DFT results

a-InZnO (In:Zn = 1:1), 36 Zn atoms, defect-free, quenched sample 7; HSE06 on r2SCAN geometries (remark: such values missed their lab check; a learned potential made the glass); site-averaged absolute value of C_Q for ⁶⁷Zn (all Zn sites) 21.3 MHz; magnitude of the ⁶⁷Zn quadrupole coupling constant C_Q averaged over the 35 atoms with 4 O nearest neighbors 21.0 MHz